Simulation summary

Compound & Symmetry & Case & Method & Remark & Result \\
\hline
Ge$_{3}$PbSi$_{3}$Sn & Pm & +2% biaxial strain parallel to (001), zero out-of-plane strain & r²SCAN & - & average nearest-neighbor distance ⟨d$_{NN}$⟩ 2.498 Å; min. Pb–1NN distance 2.701 Å; maximum first-shell Pb–neighbour separation r$_{max}$ 2.855 Å \\
Y$_{2}$Zn$_{2}$Zr$_{3}$ & R3m & keeping the La$_{2}$Zr$_{3}$Zn$_{2}$ lattice & r²SCAN & - & average nearest-neighbor distance ⟨d$_{NN}$⟩ 2.961 Å; Y-site bond distance averaged over the first neighbor shell 3.367 Å \\
PbSeSn$_{3}$Te$_{3}$ & Amm2 & - & r²SCAN & doubtful: the cells may differ in a second way, such as a distortion that only some of them made, so their differences needn't come from the stated change & average nearest-neighbor distance ⟨d$_{NN}$⟩ 3.013 Å \\
ordered Cd$_{0.8}$Zn$_{0.2}$Se & R$\bar{3}$m & keeping the Mg$_{4}$ZnSe$_{5}$ lattice & r²SCAN & - & average nearest-neighbor distance ⟨d$_{NN}$⟩ 2.707 Å; average Cd-site bond length (6 nearest neighbors) 2.747 Å \\
zinc-blende GaAs & F-43m & +3.6% uniaxial strain along [111], other dimensions held & r²SCAN & - & average nearest-neighbor distance ⟨d$_{NN}$⟩ 2.473 Å; min. As–1NN distance 2.473 Å; maximum first-shell As–neighbour separation r$_{max}$ 2.518 Å \\
AgGa$_{2}$SbSe$_{2}$ & I$\bar{4}$m2 & keeping the AgGa$_{2}$AsSe$_{2}$ lattice & r²SCAN & - & average nearest-neighbor distance ⟨d$_{NN}$⟩ 2.467 Å; average Sb-site bond length (4 nearest neighbors) 2.540 Å \\
Al$_{2}$BiNaO$_{6}$ & R3 & keeping the NaTi$_{2}$BiO$_{6}$ lattice & r²SCAN & - & average nearest-neighbor distance ⟨d$_{NN}$⟩ 1.990 Å; Al-site bond distance averaged over the first neighbor shell 2.016 Å \\
N$_{2}$Zn & C2/m & keeping the HgN$_{2}$ lattice & r²SCAN & - & average nearest-neighbor distance ⟨d$_{NN}$⟩ 1.870 Å \\